Computed values

polar Pca2_1 Hf$_{0.5}$Zr$_{0.5}$O$_{2}$(001) slab between the (110) faces of two tungsten electrodes shorted together, 8 cation planes thick, ordered alloy, bcc W strained to fit the film, abrupt single-domain model, polarization counted from cubic fluorite, with Nb in place of all the outermost cations and 1/2 O added for each outermost cation at its top interface, polarized away from the top interface by LDA on r²SCAN+rVV10 geometries (remark: not checked against measurements) → out-of-plane electric field in the film (negative if it opposes the polarization) 0.7 MV/cm
a shorted capacitor of tetragonal (P4mm) BaTiO3 (001) between V(001) electrodes, 17 cation planes thick, ending in BaO, bcc V strained to fit the film, abrupt single-domain model, polarity named as it started by LDA on r²SCAN+rVV10 geometries (remark: not checked against measurements; the electrode is strained by up to 5.9%; the film lost most of its polarization as it relaxed; carriers spilled into the film in r2SCAN+rVV10, so barriers and fields reflect a pinned band edge, not the interface; rough, as the potential in the film isn't linear) → out-of-plane electric field in the film (negative if it opposes the polarization) -0.1 MV/cm
wurtzite-phase Al$_{0.67}$Sc$_{0.33}$N (0001) layer between two grounded N-terminated TaN (111) contacts, film thickness 8 cation planes, less abundant cation ordered in zigzag chains, rock-salt-structured TaN strained in-plane to match the film, atomically sharp interfaces, single-domain state by LDA on r²SCAN+rVV10 geometries (remark: not checked against measurements; the electrode is strained by up to 5.4%; an electrode reconstructed) → out-of-plane electric field in the film (negative if it opposes the polarization) -0.4 MV/cm
polar Pca2_1 Hf$_{0.5}$Zr$_{0.5}$O$_{2}$(001) slab between the (110) faces of two molybdenum electrodes shorted together, t = 8 cation layers, cation-ordered, Mo (bcc) strained to lattice-match the film, abrupt monodomain model, P = 0 for cubic fluorite, upper interface with La on every outermost cation site and 1/2 V_O per site, P up (toward the upper interface) by r²SCAN+rVV10 (remark: not checked against measurements) → out-of-plane electric field in the film (negative if it opposes the polarization) -0.5 MV/cm
wurtzite AlN(0001) capacitor with B-terminated TiB$_{2}$(0001) electrodes under short-circuit boundary conditions, monodomain ferroelectric 8 cation layers thick, AlB$_{2}$-type TiB$_{2}$ constrained to its in-plane lattice, abrupt interfaces by self-consistent HSE06 on r²SCAN+rVV10 geometries (remark: not checked against measurements; a hybrid is unreliable in the metal) → out-of-plane electric field in the film (negative if it opposes the polarization) 6.5 MV/cm
short-circuited ZrB$_{2}$(0001)/Hf$_{0.5}$Zr$_{0.5}$O$_{2}$(001)/ZrB$_{2}$(0001) capacitor with a polar Pca2_1 film and Zr-terminated electrodes, ferroelectric: ordered alloy, 8 cation layers, single domain, electrodes: AlB$_{2}$-type ZrB$_{2}$ strained to the ferroelectric, interfaces: abrupt, polarization reference: cubic fluorite by r²SCAN+rVV10 (remark: not checked against measurements; the film became distorted at an interface) → out-of-plane electric field in the film (negative if it opposes the polarization) -2.4 MV/cm
short-circuited metal-ferroelectric-metal capacitor of P4mm BaTiO$_{3}$(001) with RuO$_{2}$-terminated SrRuO$_{3}$(001) as the metal, 17 cation planes thick, ending in BaO, cubic perovskite SrRuO3 strained to fit the film, abrupt single-domain model, with Sr in place of all the outermost cations at its top interface, polarized toward the top interface by TASK on r²SCAN+rVV10 geometries (remark: not checked against measurements; sensitive to spin) → out-of-plane electric field in the film (negative if it opposes the polarization) -2.6 MV/cm
a shorted capacitor of polar (Pca21) Hf0.5Zr0.5O2 (111) between Ru(0001) electrodes, 6 cation planes thick, ordered alloy, hcp Ru strained to fit the film, abrupt single-domain model, polarization counted from cubic fluorite, with Al in place of all the outermost cations and 1/2 O removed for each outermost cation at its top interface, polarized toward the top interface by LDA on r²SCAN+rVV10 geometries (remark: not checked against measurements) → out-of-plane electric field in the film (negative if it opposes the polarization) 0.0 MV/cm